| crystal | symmetry | case | theory | remark | surface energy [J/m²] | measured |
|---|---|---|---|---|---|---|
| ordered Ge0.5Si0.5O2 (100) surface | Cmmm | 12.3-Å-thick slab | DFT (PBE) | - | 1.0 | - |
| face-centered cubic Zr (001) surface | - | 6.7-Å-thick slab | r2SCAN meta-GGA | - | 1.5 | Zr (α (hcp), P63/mmc): mean surface energy = 1.9 J/m² |
| hexagonal Gd2O3 (0001) surface | P-3m1 | 11.7-Å-thick slab | MACE-MPA-0 (machine-learned potential) | - | 0.8 | - |
| ordered SrHf0.5Zr0.5O3 (001) surface | P2_1/c | 11.7-Å-thick slab | MACE-MPA-0 (machine-learned potential) | - | 1.2 | - |
| Mg4CdO5 | Immm | (010) surface, 4.4 Å film | PET-OMat-S (machine-learned potential) | - | 0.7 | - |
| AlCoO3 (11-20) surface | R-3 | 4.8-Å-thick slab | PBE+U | doubtful: it includes the strain energy of another functional's geometry | 2.2 | - |
| beta-Ge3N4 (0001) surface | P6_3/m | 6.2-Å-thick slab | PBE+D3 | doubtful: it includes the strain energy of another functional's geometry | 2.0 | - |
| AlBN2 (11-20) surface | R3m | 4.3-Å-thick slab | DFT (PBEsol) | - | 1.8 | - |